Computed values

a-SiO$_2$, one N2 molecule, at rest in the deepest energy well of a single cell, centered 3.4 Å from the closest atom of the undisturbed matrix, with a closest contact of 3.27 Å between N and O / r²SCAN+rVV10 (remark: a learned potential made the glass) / sum of the net Bader charges of the molecule's atoms: 0.00 e / molecular bond length: 1.112 angstrom / maximum host-atom displacement: 0.02 angstrom / glass-network distortion energy ΔE$_{dist}$: 0.00 eV
porous OSG (SiCOH) with CH3/Si = 2/3 (Si$_{27}$C$_{18}$O$_{45}$H$_{54}$ cell), one CO molecule, at the transition state in the bottleneck of one simulation cell, centered 3.24 Å from the nearest atom of the unperturbed glass, shortest contact C···H 2.95 Å / r²SCAN+rVV10 (remark: the glass is a bond-switching model; what the saddle joins is unconfirmed; a lower path may be missing; the top is approximate, as no saddle converged) / sum of the net Bader charges of the molecule's atoms: 0.00 e / molecular bond length: 1.135 angstrom / maximum host-atom displacement: 0.12 angstrom / glass-network distortion energy ΔE$_{dist}$: 0.00 eV